Calculations on N on O's site next to a vacancy of O in monoclinic HfO2 (P21/c) (on the O site with 3 Hf neighbours at a mean 2.08 Å and the O site with 3 Hf neighbours at a mean 2.08 Å, net spin 0 μB at charge +3 and 1 μB at charge +2, in a metastable form at charge +2) with r2SCAN meta-GGA (remark: one charge is never the lowest (negative U); such energies were too low in their lab check) yield a vertical emission energy for recombination of a conduction band electron with the defect in charge state +3 of 0.54 eV and an optical ionization energy (vertical) for electron detrapping from charge +2 of 2.80 eV.

With r2SCAN meta-GGA, we obtain for a beryllium dopant on a silicon site in 3C-SiC (F4̄3m, No. 216) (net spin 2 μB at charge 0 and 1 μB at charge -1) (remark: the spin is unsure; such energies were too low in their lab check) a vertical emission energy for recombination of a conduction band electron with the defect in charge state 0 of 1.18 eV and a vertical valence-band-to-defect transition energy, initial charge 0 of 0.54 eV.

Calculations on As on N's site next to a vacancy of N in wurtzite GaN (P63mc) (net spin 1 μB at charge +2 and 0 μB at charge +1) with HISS (remark: one charge is never the lowest (negative U); such values missed their lab check) yield a vertical emission energy for recombination of a conduction band electron with the defect in charge state +2 of 2.28 eV, an optical ionization energy (vertical) for electron detrapping from charge +1 of 3.94 eV, a vertical emission energy for radiative hole capture at charge state +1 of 0.12 eV and a vertical valence-band-to-defect transition energy, initial charge +2 of 1.78 eV.

With r2SCAN meta-GGA, we obtain for C on O's site next to F on O's site in alpha-quartz SiO2 (P3221) (net spin 1 μB at charge +2 and 0 μB at charge +1, in a metastable form at charge +1) (remark: one charge is never the lowest (negative U); a lower electronic state was found; the pair isn't bound at some charges; such energies were too low in their lab check) a vertical emission energy for recombination of a conduction band electron with the defect in charge state +2 of 2.42 eV and a vertical valence-band-to-defect transition energy, initial charge +2 of 4.19 eV.